DFT results

hydroxylated m-ZrO2(-111) slab with 4.5 bridge-bonded OH per nm² of surface, surface Zr atom (bonded to 6 O, and to O of the adsorbate; 1.7 Å below the adsorbate-free surface's top heavy atom) beside reacted CF3COOH (split into C2F3O2 (on Zr) and H (on O)), coverage 0.75 per nm² by HSE06 ΔSCF on r²SCAN+rVV10 geometries (remark: its lab check passed, but had no case like this; its calibration, in a metal, may not carry over; other products may be lower; less sure for a transition metal in a compound) -> Zr 3d5/2 XPS binding energy referred to the vacuum level of the surface before adsorption and calibrated to a single measured peak 186.34 eV